Simulation summary

the reaction RuO(dmbd)* → RuO* + dmbd* on Ru(10-11) (dmbd: 2,3-dimethylbutadiene) was studied in harmonic transition-state theory on RPBE//rev-vdW-DF2 (remark: the barrier may be far too high, as the path may not begin at the reactant's lowest pose; an earlier saddle may be higher; only an estimate, as no saddle converged), where its log10 of the forward rate constant in s⁻¹ (200 °C) equals -3.9, its log10 of the forward rate constant in s⁻¹ (300 °C) equals -0.9, its log10 of the forward rate constant in s⁻¹ (400 °C) equals 1.1 and its log10 of the backward rate constant in s⁻¹ (300 °C, per site at unit coverages) equals -1.8.
splitting of CHNH₂* into co-products NH₂* and CH* on the (111) face of rhodium was studied in harmonic transition-state theory on rev-vdW-DF2 (remark: this method missed its lab check on barriers), where its log10 of the forward rate constant in s⁻¹ (200 °C) equals 3.4, its log10 of the forward rate constant in s⁻¹ (300 °C) equals 5.3, its log10 of the forward rate constant in s⁻¹ (400 °C) equals 6.6 and its log10 of the backward rate constant in s⁻¹ (300 °C, per site at unit coverages) equals 0.8.
Within harmonic transition-state theory on rev-vdW-DF2, CH₃CH₂CH₂CH* → CH₃CH₂CH₂C* + H* on the Si-terminated CoSi₂(111) surface (remark: this method missed its lab check on barriers) is found to have a log10 of the forward rate constant in s⁻¹ (200 °C) of -0.1, a log10 of the forward rate constant in s⁻¹ (300 °C) of 2.3, a log10 of the forward rate constant in s⁻¹ (400 °C) of 3.9 and a log10 of the backward rate constant in s⁻¹ (300 °C, per site at unit coverages) of 7.0.
Within harmonic transition-state theory on RPBE//rev-vdW-DF2, the formation of CN* and adsorbed atomic carbon from CCN* on silicon-terminated PtSi(011) in the b < a < c cell setting (remark: the surface itself rearranges) is found to have a log10 of the forward rate constant in s⁻¹ (200 °C) of -12.2, a log10 of the forward rate constant in s⁻¹ (300 °C) of -7.8, a log10 of the forward rate constant in s⁻¹ (400 °C) of -4.8 and a log10 of the backward rate constant in s⁻¹ (300 °C, per site at unit coverages) of -1.8.